{"compound": "HoMgIn", "space_group": "P-62m", "system": "(30-31) surface", "method": "r2SCAN meta-GGA", "work function [eV]": 3.79}
{"compound": "Sr6P3N", "space_group": "R-3", "method": "r2SCAN meta-GGA", "ΔEf [eV/atom]": -1.11}
{"compound": "YBO3", "space_group": "Cmcm", "method": "r2SCAN meta-GGA", "depth of the electron polaron state below the conduction band minimum [eV]": 1.65, "self-trapping energy EST for electrons [eV]": 0.48, "depth of the self-trapped electron level on Y [eV]": 1.65}
{"compound": "CuGeSiP3", "space_group": "Cm", "method": "r²SCAN+rVV10", "density [g/cm³]": 3.88, "formation energy ΔEcp relative to the most competing phases [meV per atom]": 6, "atomization energy per atom [eV/atom]": 4.14, "density of states at the Fermi level [per eV per atom]": 0.04}
{"compound": "Zr2O", "space_group": "P42/mnm", "method": "a learned potential, on a structure that the potential relaxed and DFT didn't", "volume after relaxation with a machine-learning interatomic potential instead of DFT [Å³/atom]": 15.71, "formation energy from a machine-learning potential on its own relaxed structure without DFT relaxation [eV/atom]": -1.947, "energy relative to competing phases from a machine-learning potential, on a geometry optimized with the potential but not with DFT [meV per atom]": 62}
{"compound": "alpha-Ga4GeO8", "space_group": "C2/m", "method": "HSE06 hybrid DFT", "calculated band gap [eV]": 4.25}
{"compound": "(401) As2TeS6 surface", "space_group": "C2/m", "method": "r²SCAN+D4", "work function [eV]": 5.00}
{"compound": "YZrGa", "space_group": "I4/mmm", "method": "DFT (PBEsol)", "bulk modulus B [GPa]": 81}
{"compound": "CsSnSe3", "space_group": "P-1", "method": "r²SCAN+rVV10", "volume [Å³/atom]": 33.9}
{"compound": "(151) ScAl2 surface", "space_group": "Cmmm", "method": "r2SCAN meta-GGA", "surface energy σ [J m⁻²]": 1.45}
{"compound": "orthorhombic MnAl6", "system": "elements: metals", "method": "DFT-LDA", "minimum swap energy ΔE_swap over pairs of unlike atoms [eV]": 1.76}
{"compound": "Sc5SiS4", "space_group": "I4/m", "method": "r²SCAN+rVV10", "bulk modulus B [GPa]": 101}
{"compound": "breyite (monocalcium silicate)", "space_group": "P-1", "method": "HSE06 hybrid DFT", "calculated lowest direct bandgap [eV]": 6.66}
{"compound": "wurtzite-stannite copper cadmium germanium sulfide", "experiment": "density 4.595 g/cm³ (wurtz-stannite, 300 K, X-ray)", "method": "r²SCAN+rVV10", "density [g/cm³]": 4.68, "formation energy ΔEcp relative to the most competing phases [meV per atom]": -4, "atomization energy per atom [eV/atom]": 3.76}
{"compound": "Mn4Co5Ga", "space_group": "P4/mmm", "method": "r²SCAN+rVV10", "largest local moment [μB]": 3.12, "net magnetization [T]": 0.00, "absolute DOS spin polarization at EF [%]": 0.00, "lowest energy among non-FM spin configurations, referenced to FM [meV per magnetic atom]": -5}
{"compound": "Ga4SnS7", "space_group": "Pc", "method": "DD-r²SCANH with spin-orbit coupling", "DD-r2SCANH minimum direct gap minus fundamental gap [eV]": 0.22}
{"compound": "Cu2MgSiTe4", "space_group": "I-42m", "method": "r2SCAN meta-GGA", "density [g/cm³]": 5.15, "formation energy ΔEcp relative to the most competing phases [meV per atom]": 24, "atomization energy per atom [eV/atom]": 3.25}
{"compound": "Li2HfO3 (lithium metahafnate)", "space_group": "Cmmm", "method": "HSE06 hybrid DFT", "calculated band gap [eV]": 5.71}
{"compound": "(20-21) Lu3In surface", "space_group": "P63/mmc", "method": "r2SCAN meta-GGA", "surface energy σ [J m⁻²]": 1.12}
{"compound": "(11-1) Pb3TiO6 surface", "space_group": "C2/m", "method": "band alignment in G0W0 (on r²SCAN's bands)", "IP (G0W0) [eV]": 6.15, "EA (G0W0) [eV]": 3.91}
{"compound": "Tl2MgSnS4", "space_group": "I-42m", "method": "r2SCAN meta-GGA", "volume [Å³/atom]": 25.6}
{"compound": "InAl2P3", "space_group": "Cc", "method": "a fit to the RPA's screening (on r²SCAN's bands)", "screening parameter μ [Å⁻¹]": 1.20}
{"compound": "Ra3Bi2O8", "space_group": "R-3m", "method": "DD-r²SCANH with spin-orbit coupling", "calculated band gap [eV]": 3.66}
{"compound": "Cd4BeS5", "space_group": "I-4", "method": "HSE06 hybrid DFT", "calculated lowest direct bandgap [eV]": 2.60}